Calculated properties

At the DFT-PBEsol level, InAlAsSb (space group R3m, rhombohedral) shows an a-axis length of 4.300 Å, a lattice parameter c of 21.27 Å, a density ρ of 4.951 g cm⁻³, a mean NN distance of 2.606 Å and a minimum nearest-neighbour distance of 2.572 Å.

According to DFT-PBEsol, Pb substituting for Ga in In2GaP2Sb (space group P3m1) (1 in 4) has an a-axis length of 4.254 Å, a lattice parameter c of 10.40 Å, an average of the 4 shortest interatomic distances from the doping site of 2.749 Å and a relative change in volume per atom of 3.054 %.

According to DFT-PBEsol, Ga2Al2P3As (space group R3m, rhombohedral) has an a-axis length of 3.894 Å and a lattice parameter c of 38.17 Å.

According to DFT-PBE, matlockite-type YOCl has an a-axis length of 3.909 Å and a lattice parameter c of 6.757 Å. Experiment gives it a = 3.903, c = 6.597 Å (PbFCl type).

At the DFT-PBEsol level, Si2CGe (space group R3m, rhombohedral) shows an a-axis length of 3.374 Å, a lattice parameter c of 18.09 Å, a density ρ of 3.933 g cm⁻³, a mean NN distance of 2.032 Å and a minimum nearest-neighbour distance of 1.909 Å.

According to DFT-PBE, HfGeO4 (space group C2/c, monoclinic) has an a-axis length of 6.928 Å, a lattice parameter b of 10.62 Å and a lattice parameter c of 4.899 Å.

According to DFT-PBEsol, Mg substituting for Zn (next to 5 Pt and 1 Zn) in Pt3Zn3Ge2 (space group Pm) (8.33% Mg) has an a-axis length of 5.434 Å, a lattice parameter b of 4.023 Å, a lattice parameter c of 5.718 Å, an average of the 6 shortest interatomic distances from the doping site of 2.693 Å and a relative change in volume per atom of 0.153 %.

According to DFT-r2SCAN, TiTaCN (space group R3m) has an a-axis length of 3.081 Å and a lattice parameter c of 15.18 Å.

According to r2SCAN+D3(BJ), ordered WS0.25Se1.75 (space group Cm, monoclinic) has an a-axis length of 11.38 Å, a lattice parameter b of 6.569 Å, a lattice parameter c of 6.780 Å, a density ρ of 9.010 g cm⁻³, a mean NN distance of 2.487 Å and an angle between the a and c axes of the conventional cell of 106.2 deg.

At the DFT-PBEsol level, In4GaAs2Sb3 (space group R3m) shows an a-axis length of 4.437 Å, a lattice parameter c of 54.30 Å, a density ρ of 5.619 g cm⁻³, a mean NN distance of 2.676 Å and a minimum nearest-neighbour distance of 2.629 Å.

At the DFT-r2SCAN level, gallium at the indium position (GaIn) (7-fold site) in Pt3In7 (space group Im-3m, cubic) (7.14% Ga) shows an a-axis length of 9.467 Å, an average of the 7 shortest interatomic distances from the doping site of 2.833 Å and a relative change in volume per atom of -1.542 %.

At the DFT-PBEsol level, hafnium at the niobium position (HfNb) in TiNbC2 (space group R-3m, rhombohedral) (1 in 7) shows an a-axis length of 3.106 Å, a lattice parameter c of 15.15 Å, an average of the 6 shortest interatomic distances from the doping site of 2.237 Å and a relative change in volume per atom of 0.783 %.